DFT results

Compound; Symmetry; Theory; Spectral width of the hyperbolic regime [eV]; Interband ε2 averaged over 800–2500 nm
SrMg4AgZn2; R-3m; r2SCAN; 0.00; 44
Sc2MgFe; P4/mmm; r2SCAN; 0.00; 29
Y12Pd5In; Immm; r2SCAN; 0.00; 39
Sr3Pt4Sb4; Immm; r2SCAN+rVV10; 0.00; 28
Ca2Ir2Zn3Al; Cm; r2SCAN; 0.00; 35
Zr6PtSe2; P-62m; r2SCAN; 0.06; 48
YCo3Al2; P6/mmm; r2SCAN; 0.00; 46
Sc6PtAu5; Immm; r2SCAN; 0.00; 18
Cu2PdTe6; P-31m; r2SCAN+rVV10; 0.00; 61
YZrCu6; Pmm2; r2SCAN; 0.00; 40
TiPt3Zn2; P-3m1; r2SCAN; 0.00; 40
BiO2; I4/m; r2SCAN; 0.00; 3.2